PbTe₃ (P4/mmm, #123) by HSE06 hybrid DFT -> formation energy per atom -0.1 eV per atom
Cu₂Au (Cmcm, #63) by HSE06 hybrid DFT (remark: doubtful: it includes the strain energy of another functional's geometry) -> formation energy per atom 0.0 eV per atom